Calculated properties

C2HfSi (R3m, #160), at the lattice parameters of TiSiC2; r2SCAN (remark: doubtful); electron effective mass 0.47 electron masses
MgO (magnesia) (Fm-3m, #225); PBEsol; electron effective mass 0.34 electron masses